Simulation summary

r²SCAN+U predicts that scandium tungsten oxide (Sc3WO6) (R32) has a maximum on-site magnetic moment of 1.47 Bohr magnetons, a μ_0M_s of 0.00 T and an energy of the lowest non-ferromagnetic order relative to the ferromagnetic state of -326 meV per magnetic atom.